Simulation summary

With r2SCAN+U+rVV10, we obtain for rhombohedral MnTl₃K₃Br₈ in R-3m a magnetization of 0.11 T.
Calculations on tetragonal FeMo₄Nb₅ in P4/mmm with r2SCAN meta-GGA yield a magnetization of 0.074 T and a spin polarization of the density of states at the Fermi level of 9 %.
With r2SCAN+U, we obtain for orthorhombic Mn₂LaBa₃O₈ in Amm2 a magnetization of 0.40 T and a spin polarization of the density of states at the Fermi level of 100 %.
Calculations on monoclinic PuSrO₂Cl in P2₁/m with r2SCAN meta-GGA yield a magnetization of 0.54 T.
Calculations on monoclinic MoAmO₅ in P2₁/c with r2SCAN meta-GGA yield a magnetization of 0.59 T.
Calculations on cubic Mn₂Np in Fd-3m with r2SCAN meta-GGA yield a magnetization of 0.42 T and a spin polarization of the density of states at the Fermi level of -67 %. In the lab, it shows a saturation moment per atom of 0.13 μB (cubic Laves phase (MgCu2 type), magnetization).
With r2SCAN meta-GGA, we obtain for cubic AlNiFeV in F-43m a magnetization of 0.49 T and a spin polarization of the density of states at the Fermi level of 100 %.
Calculations on rhombohedral Fe₂MgCu₃O₈ in R-3m with r2SCAN+U yield a magnetization of 0.41 T and a spin polarization of the density of states at the Fermi level of 100 %.
Calculations on monoclinic Cs₃PuO₄(OH)₂·H₂O in P2₁/c with r2SCAN meta-GGA yield a magnetization of 0.047 T.
Calculations on ScZr2Zn9 in R-3m with r2SCAN meta-GGA yield a magnetization of 0.13 T and a spin polarization of the density of states at the Fermi level of -18 %.
Calculations on YZrCu3 in Cmcm with r2SCAN meta-GGA yield a magnetization of 0.043 T and a spin polarization of the density of states at the Fermi level of 12 %.
Calculations on hexagonal ZnCo₃YB in P6/mmm with r2SCAN meta-GGA yield a magnetization of 0.34 T and a spin polarization of the density of states at the Fermi level of -43 %.
With r2SCAN meta-GGA, we obtain for monoclinic IrYbF₇ in P2₁ a magnetization of 0.19 T.
Calculations on rhombohedral Np₃InRb₃S₈ in R-3m with r2SCAN+rVV10 yield a magnetization of 0.29 T and a spin polarization of the density of states at the Fermi level of 100 %.
With r2SCAN meta-GGA, we obtain for K2Al(IO3)6 in R-3 a magnetization of 0.024 T and a spin polarization of the density of states at the Fermi level of -23 %.
With r2SCAN meta-GGA, we obtain for monoclinic InRhY₄ in C2/c a magnetization of 0.014 T and a spin polarization of the density of states at the Fermi level of 10 %.
With r2SCAN meta-GGA, we obtain for monoclinic RhCoLa₅ in P2₁/m a magnetization of 0.017 T and a spin polarization of the density of states at the Fermi level of -1 %.
With r2SCAN meta-GGA, we obtain for orthorhombic Zn₂Na₁₁O₈ in Pmm2 a magnetization of 0.040 T and a spin polarization of the density of states at the Fermi level of -93 %.
With r2SCAN+rVV10, we obtain for cubic NpCsS₃ in Pm-3m a magnetization of 0.16 T and a spin polarization of the density of states at the Fermi level of 100 %.
With r2SCAN+U+rVV10, we obtain for tetragonal MnTl₂Br₅ in P4/mmm a magnetization of 0.18 T and a spin polarization of the density of states at the Fermi level of 100 %.
Calculations on monoclinic GdK₃At₆ in C2 with r2SCAN+rVV10 yield a magnetization of 0.17 T.
With r2SCAN meta-GGA, we obtain for hexagonal Rh₃Ni₃Mo in P6₃/m a magnetization of 0.33 T and a spin polarization of the density of states at the Fermi level of -43 %.
Calculations on cubic InMnTa₆ in Pm-3 with r2SCAN meta-GGA yield a magnetization of 0.054 T and a spin polarization of the density of states at the Fermi level of 12 %.
With r2SCAN+U, we obtain for rhombohedral NiCuLa₂O₆ in R-3 a magnetization of 0.10 T and a spin polarization of the density of states at the Fermi level of -100 %.